Within GGA-PBEsol, TaWO4 (space group Cmmm) is found to have a density of 10.45 g/cm³, a mean distance to the nearest neighbour of 1.992 Å, a lattice constant a of 7.008 Å, a lattice constant b of 7.053 Å, a lattice constant c of 2.756 Å and a mean distance from the Ta site to its 6 nearest neighbours of 2.045 Å.